Calculated properties

crystal  space group  case  functional  remark  result
hydroxylated monoclinic HfO$_{2}$(001) surface (7.6 bridging OH/nm²)  -  O atom (in CHO2; bonded to C; accepting 2 H bonds from O) of reacted HCOOH (split into CHO2 (on Hf) and H (on O)), coverage 0.95 per nm²  r²SCAN on r²SCAN+rVV10 geometries  other products may be lower  Bader charge of O (ground state) -1.23 e; Bader charge of O (with the core hole, counting its charge) -0.69 e; adsorbate's gain of Bader electrons with the core hole (which overstates the charge transfer) 0.18
clean Rh(111) surface  -  Si atom (in SiH; bonded to H, and to 3 Rh of the surface) of reacted SiH2 (split into SiH (on Rh) and H (on Rh)), coverage 1.01 per nm²  PBEsol ΔSCF on r²SCAN+rVV10 geometries  not checked against measurements; other products may be lower  core-level Si 2p3/2 binding-energy shift (relative to Si bonded to 2 H in gaseous SiH2, after adding the adsorbate-free surface's work function) -3.94 eV
GaP  F-43m, cubic  interstitial H at the core of the pure-edge Lomer dislocation with P core atoms, Burgers vector 1/2⟨110⟩, line along ⟨110⟩, glide plane (001), core structure: 5/7 ring, one defect per 15.4 Å of line  HSE06 on r²SCAN geometries  the same calculation in r2SCAN missed its lab check in Si; may be much too strong, as the cell's other dislocations add to the shear; includes the potential of a charged line, which depends on the cell; the crystal between the cell's cores is strongly sheared  binding energy to the dislocation (positive if they attract, Fermi level 0.37 eV above the valence band) 0.50 eV; binding energy to the dislocation (positive if they attract, Fermi level 1.59 eV above the valence band) 1.48 eV
the reaction NH3* + F* → NH2* + HF* on Ir(100)  -  -  RPBE//rev-vdW-DF2  not checked against measurements  reaction energy (each species adsorbed separately) -0.03 eV
amorphous Al3O3N  -  reaction Al-O + NH3 → Al-NH2 + H-O of one molecule with one Al-O bond, at one 1.78 Å bond picked for a low transition state and for a low product, with the attacked Al bonded to 4 O and 1 N, and the leaving O to 3 Al at angles of 131° and 134° to the bond  transition-state theory on r²SCAN+rVV10  not checked against measurements; a learned potential made the glass; other bonds change too; may be several orders of magnitude too high; the search is unsure in glasses with a metal; includes the molecule's move from another atom, where it may react more easily; the attacked bond doesn't fully break; no tunnelling or back reaction  log10 of the rate constant in s⁻¹ (once the molecule is beside the bond, 25 °C) 2.9
Pt(111)/Pca2_1-Hf$_{0.5}$Zr$_{0.5}$O$_{2}$(111)/Pt(111) junction in short circuit  -  6 cation planes thick, ordered alloy, fcc Pt strained to fit the film, abrupt single-domain model, polarization counted from cubic fluorite, with 1 O removed for each outermost cation at its top interface, polarized away from the top interface  r²SCAN+rVV10  not checked against measurements  out-of-plane polarization in the film's middle as a share of the bulk's 124 %
InGaZnO$_{4}$ (amorphous, quench rate = 3 K/ps)  -  O atom (bonded to 1 In and 3 Zn; 3.18 Å from the defect) at interstitial H (charge +1; as a hydroxyl; nearest metals Zn at 2.3 Å, Zn at 2.4 Å, Zn at 2.5 Å, Ga at 2.6 Å and In at 2.9 Å)  DFT-r2SCAN  not checked against measurements; a learned potential made the glass; includes a lasting rearrangement of the glass; without the cell's charged background, about 0.2 eV higher per unit of positive charge; with the core hole its sign may differ  initial-state O 1s binding-energy shift (relative to its element's mean in the defect-free film) -0.19 eV; initial-state O 1s binding-energy shift (relative to the same atom without the defect) 0.10 eV
4H-CSi  P6$_{3}$mc, hexagonal  silicon-site vanadium neighboring carbon-site chlorine, 4H polytype, charge +3, spin 1/2, on the quasi-cubic site of C and the quasi-cubic site of Si, about Cs symmetry, nucleus: C with 4 Si at 1.85 to 1.89 Å, 3.96 Å from the atom with the most spin, mean of 2 alike  DFT-HSE06  -  principal ¹³C hyperfine value (smallest in size) 5.98 MHz; principal ¹³C hyperfine value (middle in size) 6.13 MHz; principal ¹³C hyperfine value (largest in size) 9.28 MHz; core-polarization part of the isotropic ¹³C hyperfine coupling -0.78 MHz
monoclinic ZrO2  P21/c  interstitial C, net spin 0 μB at charge +4 and 1 μB at charge +3, in a metastable form at charge +4  DFT-HSE06  one charge is never the lowest (negative U); such values missed their lab check  relaxation energy (charge +4, from the geometry of charge +3) 2.22 eV; Huang Rhys factor (charge +4, from the geometry of charge +3) 44; effective phonon energy (charge +4, along the +4/+3 configuration coordinate) 47 meV; relaxation energy (charge +3, from the geometry of charge +4) 1.78 eV; Huang Rhys factor (charge +3, from the geometry of charge +4) 31; effective phonon energy (charge +3, along the +4/+3 configuration coordinate) 55 meV
antipolar Pbca phase of ZrO$_{2}$ with Al and Ta substituted on 6.25% and 6.25% of the cation sites, respectively  -  clamped to the polar phase's (001) plane at +2% biaxial strain, in its own lowest orientation, one quasi-random Zr28Al2Ta2O64 cell  r²SCAN+rVV10  -  mean Bader charge of Al 2.59 e; mean Bader charge of Zr 2.69 e; mean Bader charge of Ta 3.04 e; mean Bader charge of O -1.35 e
transition state in the aqueous oxidation of the Ge-Ge bond of Ge(GeH3)3-GeH3 (a cluster model of germanium) by H2O2 with F⁻  -  3 further explicit waters, etchant at 1 mol/L, its parts already together, one-step oxidation; at this point: 2 Ge-O bonds form, Ge-Ge breaks, O-O breaks and H transfer  B3LYP-D4/C-PCM  -  Ge-Ge distance (bond to the leaving group) 2.543 Å; magnitude of the imaginary frequency 517 cm-1; Ge-O distance (forming bond) 2.545 Å; angle between the forming bond and the bond to the leaving group 51 degrees
BN  F-43m, cubic  boron-site cobalt, charge -1, spin 3/2, about Td symmetry, nucleus: B with 4 N at 1.50 to 1.58 Å, 2.59 Å from the atom with the most spin, mean of 12 alike  r²SCAN on HSE06 geometries  in a test radical the isotropic part was over 25% off the all-electron value  isotropic ¹¹B hyperfine coupling a 0.00 MHz; axial ¹¹B hyperfine coupling b (A∥ = a + 2b) 1.17 MHz